DFT results

bare Rh(111) surface, band of the bend of SiH bonded to Cl and two Rh (the lower in wavenumber of 2 such; one mode per cell) at the reacting site before the step SiH2Cl* → SiH2* + Cl* (earlier: SiH2Cl2 dissociates at its bond to Cl), lateral cell size 1.0 nm²; r2SCAN+rVV10 (remark: not checked against measurements); IR intensity per cell from the dynamic dipole normal to the surface: 3.1 km/mol
Si(100)-(2×1), with one OH and one H on each dimer, and every OH on the same side of the row, band of the symmetric C-H stretch of CH3 bonded to Si (3 modes per cell) at the reacting site after the step O-H* + SiMe3(NMe2) → O-SiMe3* + HNMe2, 1.2 nm² cell; r2SCAN+rVV10 (remark: not checked against measurements; the product may have lower forms); IR intensity per cell from the dynamic dipole normal to the surface: 2.7 km/mol
hydroxylated α-cristobalite SiO2(101) (single silanols, 4.9 OH/nm²), band of the rock of CH3 bonded to Si (mixed with the antisymmetric Si-C stretch of CH3 bonded to Si; the 3rd highest in wavenumber of 3 such; 2 modes per cell) at the reacting site before the step O-SiMe3* + MoO2Cl2 → O-MoO2Cl* + SiMe3Cl (earlier: SiMe3(NMe2) binds at O-H and loses NMe2 as HNMe2), lateral cell size 1.6 nm²; DFT-PBEsol (remark: not checked against measurements; less sure, as it couples to atoms that were held); IR intensity per cell from the dynamic dipole normal to the surface: 0.1 km/mol
β-Si3N4(0001) covered with NH2 (6.0 nm⁻²) and NH (6.0 nm⁻²), band of the rock of NH2 bonded to Si (one mode per cell) at the reacting site after the step N-H* + SiMe3Cl → N-SiMe2Cl* + CH4, lateral cell size 1.5 nm²; DFT-PBEsol (remark: not checked against measurements; the product may have lower forms; rough, from few k-points); infrared band strength per cell, summed over the two in-plane axes: 130 km/mol
4H-SiC(0001), with one OH on each top Si atom, band of the Si-O stretch of OH bonded to Si (the higher in wavenumber of 2 such; one mode per cell) at the reacting site before the step O-H* + MoO2Cl2 → O-MoO2Cl* + HCl, 1.0 nm² cell; r2SCAN+rVV10 (remark: not checked against measurements; an idealized termination); IR intensity per cell from the dynamic dipole normal to the surface: 290 km/mol
bare Mo(110) surface, band of the rock of CH3 bonded to three Mo (the higher in wavenumber of 2 such; one mode per cell) at the reacting site after the step NMe2* → NMe* + CH3* (earlier: NMe2 is adsorbed alone), lateral cell size 1.1 nm²; rev-vdW-DF2 (remark: not checked against measurements; the product may have lower forms); IR intensity per cell from the dynamic dipole normal to the surface: 0.0 km/mol
amorphous InGaZnO4 with 6.9 OH per nm², band of the W-F stretch of F bonded to W (mixed with the W-O stretch of OH bonded to Ga and W; skeletal bend at W bonded to five F and two O; the 3rd highest in wavenumber of 3 such; one mode per cell) at the reacting site before the step O-WF5* + H2O → O-WF4(OH)* + HF (earlier: WF6 binds at O-H and loses F as HF), 1.2 nm² cell; r2SCAN+rVV10 (remark: not checked against measurements; one small patch, and a learned potential made the glass); IR intensity per cell from the dynamic dipole normal to the surface: 1.3 km/mol
GaN(10-10) surface with each top-layer Ga capped by one NH2 and each top-layer N by one H, band of the symmetric Si-C stretch of CH3 bonded to Si (one mode per cell) at the reacting site after the step N-H* + SiMe3(NMe2) → N-SiMe3* + HNMe2, lateral cell size 1.0 nm²; DFT-PBEsol (remark: not checked against measurements; another conformer than in r2SCAN+rVV10; the product may have lower forms; rough, from few k-points); infrared band strength per cell, summed over the two in-plane axes: 5.7 km/mol
hydroxylated (0001) surface of α-Al2O3 at a bridging OH coverage of 15.3 nm⁻², band of the symmetric Al-O stretch of OH bonded to two Al and Ru (mixed with the Al-O stretch of O bonded to two Al and Ru; one mode per cell) at the reacting site after the step O-H* + RuCp2 → O-Ru(C5H5)* + CpH, lateral cell size 1.4 nm²; rev-vdW-DF2 (remark: not checked against measurements; the product may have lower forms; less sure, as it couples to atoms that were held); IR intensity per cell from the dynamic dipole normal to the surface: 42 km/mol
otherwise clean Si0.75Ge0.25(001)-2×1, band of the Si-H stretch of SiH bonded to three Si (one mode per cell) at the reacting site before the step Cl* + H* → HCl(g) (at neighbouring atoms of two dimers in one row (Si-Cl and Si-H)), lateral cell size 2.4 nm²; DFT-PBEsol (remark: not checked against measurements); IR intensity per cell from the dynamic dipole normal to the surface: 8.4 km/mol
HfO2(-111) (monoclinic, clean surface), band of the Hf-F stretch of F bonded to Hf and Mo (mixed with the Mo-F stretch of F bonded to Hf and Mo; the 2nd highest in wavenumber of 3 such; one mode per cell) at the reacting site after the step MoF6 → MoF5* + F*, lateral cell size 1.3 nm²; r2SCAN+rVV10 (remark: not checked against measurements; other bonds also changed, which the equation doesn't show; the product may have lower forms); IR intensity per cell from the dynamic dipole normal to the surface: 12 km/mol
bare Ir(111) surface, band of the Ir-O stretch of O bonded to C and Ir (one mode per cell) at the reacting site before the step OMe* + H* → MeOH (earlier: MeOH dissociates at a bond to H), lateral cell size 1.0 nm²; DFT-PBEsol (remark: not checked against measurements); IR intensity per cell from the dynamic dipole normal to the surface: 8.4 km/mol
AlN(10-10) surface with each top-layer Al capped by one NH2 and each top-layer N by one H, band of the N-H stretch of hydrogen-bonded NH bonded to three Al (one mode per cell) at the reacting site after the step N-H* + N-Hf(NH2)3* → (N)2Hf(NH2)2* + NH3 (earlier: HfCl4 binds at N-H and loses Cl as HCl, then NH3 replaces the grafted group's Cl with NH2, releasing HCl (three times)), lateral cell size 0.9 nm²; rev-vdW-DF2 (remark: not checked against measurements; the product may have lower forms); IR intensity per cell from the dynamic dipole normal to the surface: 29 km/mol
Ge(100)-(2×1), with one OH and one H on each dimer, and every OH on the same side of the row, band of the rock of CH3 bonded to N (mixed with the antisymmetric N-C stretch of CH3 bonded to N; the 3rd highest in wavenumber of 3 such; 6 modes per cell) at the reacting site after the step O-H* + Hf(NMe2)4 → O-Hf(NMe2)3* + HNMe2, 1.3 nm² cell; rev-vdW-DF2 (remark: not checked against measurements; the product may have lower forms); IR intensity per cell from the dynamic dipole normal to the surface: 12 km/mol